Computed values

Within optB88-vdW//rev-vdW-DF2, RuF5 on F/Ru(0001) at an F precoverage of 11.8 atoms/nm² (supercell area of 1.02 nm²) (remark: the same calculation in rev-vdW-DF2 missed its lab check on clean surfaces; an adsorbed state may be short-lived) is found to have a ΔE_ads (negative for stable adsorption) of -0.33 eV and a coverage-induced change in adsorption energy from the clean surface (positive if weaker) of 4.18 eV.
Within r2SCAN meta-GGA, Se-doped InSb (F-43m, 9.0×10²⁰ cm⁻³, 6.25% of Sb sites substituted) (periodically arranged neutral impurities, cell dimensions from r2SCAN+rVV10 for the undoped crystal, no spin-orbit interaction) (remark: not checked against measurements; the Fermi level is uncertain; the doped cell's gap is inverted; the sampled k-points may miss some valleys) is found to have an EF − E_CBM of 1.143 eV.
A Ge atom (in Cl2Ge; bonded to 2 Cl, and to 2 O of the surface) of the adsorbed product of the step O-H* + O-GeCl3* → (O)2GeCl2* + HCl (earlier: GeCl4 binds at O-H and loses Cl as HCl) on amorphous SiO2 with 4.1 OH per nm² (coverage 0.69 per nm²) was studied in r²SCAN on r²SCAN+rVV10 geometries (remark: one small patch, and a learned potential made the glass; the surface is metastable, as it has a lower form; the product may have lower forms), where its ground-state Bader charge of Ge equals 2.24 e, its Ge Bader charge (core-hole state, incl. hole charge) equals 2.42 e and its Bader electron gain ΔN of the adsorbate in response to core ionization (overestimates the transferred charge) equals 0.33.
Within DFT (PBEsol), the band of the C-H stretch of CH bonded to two C and Rh (the higher in wavenumber of 2 such; 4 modes per cell) at the reacting site before the step C5H5* + H* → CpH (earlier: CpH dissociates at a bond to H) on bare Rh(111) (1.0 nm² cell) is found to have an average length of the stretching bonds of 1.095 angstrom.
Within r²SCAN ΔSCF, N on O's site next to S on O's site in beta-Ga2O3 in C2/m (charge -1, on the O site with 4 Ga at 1.87 to 2.07 Å and the O site with 3 Ga at 1.84 to 1.94 Å, atom: S with 3 Ga at 2.16 to 2.31 Å, part of the defect) (remark: such values missed their lab check, which had only other elements) is found to have a S 2p XPS chemical shift vs. S on the O site (q = 0) of -0.67 eV, an initial-state component of the S 2p XPS chemical shift, referenced to sulfur substituting for oxygen in the 0 charge state of -0.64 eV and a core-hole screening contribution to the S 2p binding-energy shift with respect to substitutional S_O with charge 0 of -0.03 eV.
A Zn atom (bonded to 4 O at 1.95 to 2.03 Å) (the higher in coupling of 2 such) in indium zinc oxide (amorphous, 1 In per 5 Zn) (sample 4, generated by quenching, no defect introduced) was studied in HSE06 on r²SCAN geometries (remark: such values missed their lab check; a learned potential made the glass), where its ⁶⁷Zn quadrupolar coupling constant C_Q equals 14.5 MHz.
Within r²SCAN-D4/SMD//B3LYP-D4 with no outer waters, the aqueous conversion of [Ce(P2O7)(H2O)6]⁻ (square antiprismatic, doublet, ligand bound by 2 phosphoryl O) to [Ce(P2O7)(H2O)5]⁻ (capped octahedral, doublet, ligand bound by 2 phosphoryl O) (balanced by liquid water; ligand, in any protonation state: pyrophosphate) (remark: not checked against measurements; Ce's f orbital was held fixed, which can move it by several kJ/mol) is found to have a ΔG°(25 °C) of 3.3 kJ/mol.
Y on Al's site next to Y on Al's site in alpha-Al2O3 in R-3c (charge -1, spin 1/2, about C1 symmetry, nucleus: O with 4 Al at 1.91 to 2.06 Å, 3.05 Å from the atom with the most spin) was studied in r²SCAN on HSE06 geometries (remark: in a test radical the isotropic part was over 25% off the all-electron value), where its isotropic hyperfine parameter a for ¹⁷O equals -20.6 MHz and its ¹⁷O dipolar hyperfine coupling T (A∥ = a_iso + 2T) equals -0.88 MHz.
Within PBEsol on HSE06 geometries, the (N_O–N_O) defect complex in rutile GeO2 (charge -1, spin 1/2, about C1 symmetry, nucleus: N with 3 Ge at 1.90 to 1.92 Å, part of the defect and with the most spin) is found to have a ¹⁴N isotropic hyperfine coupling constant of 19.5 MHz, a ¹⁴N dipolar HFCC A_dip (A∥ = A_iso + 2A_dip) of 30.8 MHz, a ¹⁴N quadrupole coupling constant e²qQ/h of 1.69 MHz and a N↑ − N↓ in the atom's Voronoi cell of 0.647 electrons.
Within LAK on r²SCAN geometries, an O atom (bonded to 3 Zn; 2.64 Å from the defect) at an O vacancy holding one H (charge -1; as H on metal; the missing O was bonded to 1 Ga and 3 Zn; nearest metals Zn at 1.3 Å, Ga at 1.7 Å, Zn at 2.0 Å, Zn at 2.1 Å and Zn at 3.2 Å) in gallium zinc oxide (amorphous, 1 Ga per 2 Zn) (remark: such values missed their lab check; a learned potential made the glass; it may ionize in a larger cell; metals trap two of the electrons, and in HSE06 such forms are almost never as stable as charge +1) is found to have a ¹⁷O quadrupole coupling constant (C_Q) of 4.60 MHz.
Within DD-PBE0 on HSE06 geometries, Rh_Mg in MgO in Fm-3m (charge 0, spin 1/2, about D4h symmetry, nucleus: Mg with 6 O at 2.09 to 2.10 Å, 4.22 Å from the atom with the most spin, mean of 4 alike) (remark: the isotropic part lacks core polarization) is found to have a ²⁵Mg Fermi contact term a_iso of -0.68 MHz and a ²⁵Mg axial hyperfine parameter b (A∥ = a + 2b) of -0.09 MHz.
Within rev-vdW-DF2, the band of the bend of OH bonded to Hf (one mode per cell) at the reacting site before the step O-H* + MoOCl4 → O-MoOCl3* + HCl on hydroxylated monoclinic HfO2(-111), with 2.3 terminal OH and 2.3 bridging OH per nm² (1.3 nm² cell) (remark: such values missed their lab check in r2SCAN+rVV10; other bonds also changed, which the equation doesn't show) is found to have a wave number (harmonic) of 682 cm^-1.
An In atom (bonded to 5 O at 2.09 to 2.22 Å) in indium zinc oxide (amorphous, 2 In per 1 Zn) (sample 7, generated by quenching, no defect introduced) was studied in r2SCAN meta-GGA (remark: such values missed their lab check, which had only other elements; a learned potential made the glass; the sign means little, as η is near 1), where its indium-115 quadrupolar coupling C_Q equals 158 MHz and its η (EFG) equals 0.98.
a silicon dangling bond back-bonded to three oxygen atoms near the interface of SiO2 with Si0.75Ge0.25(110) coherently strained to Si (4.3 Å into the amorphous SiO2 from interface 2, total charge 0, reaction: Si-H + HCl → Si-Cl + H2) was studied in r²SCAN + harmonic transition-state theory (remark: one path at one site in one model; only H's modes are counted; no tunnelling; not checked against measurements), where its kr,H/kr,D at 125 °C equals 1.8 and its kr,H/kr,D at 400 °C equals 1.9.
Within ωB97M-V//ωB97X-D3(BJ), the product complex of the gas-phase ligand exchange Pt(MeCp)(CH3)3 + SiH(CH3)3 → PtH(MeCp)(CH3)2 + Si(CH3)4 (S = 0) (remark: not checked against measurements) is found to have a relative enthalpy at 298 K (vs. separated reactants) of -76.9 kJ/mol.
The (N_O–La_Zr) defect complex in monoclinic ZrO2 (charge 0, at a 4-fold site of O, C1 symmetry, local vibrational mode: the only one, mainly a stretch of O-N) was studied in r2SCAN meta-GGA (remark: its lab check passed, but had no case like this; may lie within the host's longitudinal optical band), where its Δω_harm (¹⁴N → ¹⁵N at the defect N) equals -14.2 cm^-1.
Within r²SCAN + harmonic transition-state theory, a Ge3≡Ge• dangling bond near the GeO2/Ge(001) interface (0.9 Å into the Ge from interface 1, total charge 0, reaction: Ge-H + NH3 → Ge-NH2 + H2) (remark: one path at one site in one model; a route with other bond changes is lower; an end point may not be fully relaxed; only H's modes are counted; no tunnelling; not checked against measurements) is found to have a KIE (kH/kD) of the forward reaction at 125 °C of 5.6, a KIE (kH/kD) of the forward reaction at 400 °C of 2.9, a kr,H/kr,D at 125 °C of 2.5 and a kr,H/kr,D at 400 °C of 2.2.
Within DFT (PBEsol), Al3Sc in Pm-3m (L12, balanced biaxial stretching of the (111) plane (equal strains), normal direction free to relax) is found to have an in-plane Cauchy stress (σ1 + σ2)/2 under 0.8% biaxial strain of 1.69 GPa, an in-plane Cauchy stress (σ1 + σ2)/2 under 2% biaxial strain of 3.91 GPa, an in-plane Cauchy stress (σ1 + σ2)/2 under 4% biaxial strain of 6.78 GPa, an in-plane Cauchy stress (σ1 + σ2)/2 under 6% biaxial strain of 9.01 GPa, an in-plane Cauchy stress (σ1 + σ2)/2 under 8% biaxial strain of 10.7 GPa and an in-plane Cauchy stress (σ1 + σ2)/2 under 10% biaxial strain of 11.9 GPa.
Mn diffusion along the Σ13 (431)[-111] symmetric tilt grain boundary in fcc Cu was studied in r2SCAN meta-GGA (remark: this method missed its lab check; may depend on the cell's width), where its Em^[-111] (Mn interstitial/interstitialcy) equals 1.78 eV and its Em^[2-57] (Mn interstitial/interstitialcy) equals 1.78 eV.
Within ωB97M-V//ωB97X-D3(BJ), the gas-phase dissociative ionization e⁻ + ScH(NEtMe)2 → Sc(NEtMe)2 + H⁺ + 2 e⁻ (remark: not checked against measurements) is found to have a thermochemical reaction threshold ΔE(0 K) of 16.69 eV.
Within BEEF-vdW on rev-vdW-DF2 geometries, an ordered monolayer of the alkyne C12H5F17 (R-C≡CH → RCC* + ½ H2, R = 1H,1H,2H,2H-perfluorodecyl) on (111) face of bare iridium (grafting density 2.62 molecules/nm², 1 per simulation cell) (remark: this kind of calculation missed its lab check; such changes were mostly too negative) is found to have a Φ_coated − Φ_uncoated of -0.50 eV.
the reaction Al(N(CH3)2)F* → AlF* + N(CH3)2* on Al-terminated NiAl(100) was studied in harmonic transition-state theory on RPBE//rev-vdW-DF2, where its log10(k1/s⁻¹), forward step, T = 200 °C equals 5.6, its log10(k1/s⁻¹), forward step, T = 300 °C equals 7.0, its log10(k1/s⁻¹), forward step, T = 400 °C equals 8.0 and its log10(k_rev/s⁻¹) at 300 °C, per site at unit coverages equals 4.4.
Within r²SCAN+rVV10, the etch step *Al + *NH + HCl(g) + H2O(g) → *Al-Cl + *NH-H + H2O(g) (HCl splitting its H-Cl bond over Al and NH, with H2O as the proton's relay) on NH2- and H-covered (10-10) face of AlN (one NH2 on each topmost aluminum, one H on each topmost nitrogen) (cell area 0.93 nm²) is found to have a slab valence band maximum (VBM) including surface states, relative to vacuum, before reaction of -5.28 eV, an energy of the lowest unoccupied state of the initial slab, referenced to vacuum of -1.14 eV, a top of the slab's occupied states relative to vacuum at the end of the step, with any evolved gas removed of -5.57 eV and a lowest unoccupied energy level of the slab relative to vacuum after the reaction step and removal of any gaseous product of -1.67 eV.
A free-standing [0001] NW (diameter 0.87 nm) of NbSi2 in P6222 (27 atoms per unit cell, composition Nb9Si18) was studied in r2SCAN meta-GGA (remark: partly reconstructed from the ideal cut; magnetic here, unlike the bulk, perhaps spuriously), where its average bond length change upon relaxation from the ideal cut equals -0.8 % and its maximum internuclear distance across the wire equals 7.9 angstrom.
Interstitial F in rock-salt PbSe in Fm-3m (in the growth that favours it most, with chemical potentials relative to the elements of -3.23 eV for F) was studied in r²SCAN+rVV10 with HSE06 band edges (remark: a lower state may be missing; not checked against measurements), where its E_f(q = -1, EF = E_VBM) equals 0.92 eV and its formation energy with the Fermi level at midgap equals 0.56 eV.
Within HISS, Mo_In in zinc blende InP in F-43m (spin magnetic moments of 2 and 1 μB in charge states +1 and 0, respectively) (remark: such barriers missed their lab check, and real ones can be far lower) is found to have a height of the crossing point above the initial-state minimum in the configuration coordinate diagram, electron capture at q = +1 of 0.41 eV and an activation barrier for capture of an electron at charge +1, Marcus model of 0.43 eV.
an isolated Ga adatom on O-terminated TiN(111) (a full O monolayer in place of the next N layer) was studied in RPBE (remark: the same calculation in r2SCAN+rVV10 missed its lab check on barriers; an idealized termination), where its lowest-barrier direction's hop activation energy equals 0.025 eV.
Within rev-vdW-DF2, Ni-terminated δ-Ni2Si(100) with subsurface interstitial B (in the b < a < c setting, B surface density 1.9 atoms/nm², most stable site in the first 2.15 Å below the surface) is found to have a z(B) − z(top atoms of clean surface) of -1.71 angstrom, a nearest B–Ni separation of 2.08 angstrom, a nearest B–Si separation of 2.18 angstrom and a B Bader charge of -0.25 e.
Within LC-ωPBE-D3(BJ)/SMD//B3LYP-D4, the aqueous oxidation of the Si-H bond of SiH(CH3)2-H (a cluster model of hydrogen-rich SiC or SiCO) by HO2⁻ (oxidation by a one-step mechanism, 1 mol dm⁻³ etchant, 3 explicit water molecules added) (remark: this method missed its lab check) is found to have a Gibbs free energy of the reactant complex relative to the separated reactants at 25 °C of 16.2 kJ/mol, a ΔG‡ (separated-reactant reference), Si-O and H-O formation with Si-H and O-O rupture and H transfer, 25 °C of 112.5 kJ/mol and a Gibbs free energy change from the separated reactants to the product complex at 25 °C of -426.2 kJ/mol.
S_O in ordered Hf0.5Zr0.5O2 in P21 (ordered alloy, substitution at a 2a site surrounded by 2 zirconium, 1 hafnium and 1 oxygen atoms, on average 2.21 Å away) was studied in DD-RSH-CAM (remark: an unsure finite-size correction; a charge may not be stable), where its (2+/6+) CTL above the VBM equals 2.27 eV and its (2+/6+) CTL below the CBM equals 4.45 eV.
Within r²SCAN with a full core hole, an O atom (of a hydroxyl; neighbours Zn at 1.99 Å (which has 4 O), Zn at 2.09 Å (4 O), Zn at 2.10 Å (4 O); H at 0.968 Å; 0.97 Å from the defect) at interstitial H (charge +1; as a hydroxyl; nearest metals Zn at 2.4 Å, Zn at 2.6 Å, Zn at 2.6 Å, Zn at 3.0 Å and Ga at 3.0 Å) in gallium zinc oxide (amorphous, 1 Ga per 5 Zn) (1 eV line broadening, absolute energy scale set by the measured peak of ZnO) (remark: such values missed their lab check; a learned potential made the glass) is found to have an O K-edge XANES onset energy at σ = 0.25 Mb of 533.22 eV, a centroid energy of the O K-edge absorption spectrum between 528 and 548 eV of 539.13 eV and an E_peak of the O K-edge absorption (single peak) of 535.7 eV.
gaseous PGMEA (name: 1-methoxy-2-propyl acetate) was studied in CCSD(T)//ωB97X-D3(BJ) (remark: not checked against measurements; the ion is at best metastable), where its AEA (anion consists of loosely bound fragments) equals -0.17 eV and its VDE (anion optimizes to a loose complex of fragments) equals 4.15 eV.